Simulation summary

O3SrTi (space group Pm-3m, cubic), mode I cleavage on (100), cubic perovskite structure, cut between atomic planes 1.95 Å apart, with Sr and O outermost on one side and Ti and O on the other | r2SCAN+rVV10 on r2SCAN geometries (remark: not checked against measurements; in r2SCAN the structure is unstable, or nearly so, even before it's strained) | maximum traction under rigid separation (estimated at the r2SCAN peak-traction opening) 22.4 GPa
MgO (space group Fm-3m, cubic), mode I cleavage on (311), complementary O- and Mg-terminated surfaces, initial interplanar distance 0.63 Å at the cleavage plane | PBEsol on rescaled r2SCAN geometries (remark: not checked against measurements) | maximum traction under rigid separation (estimated at the r2SCAN peak-traction opening) 39.1 GPa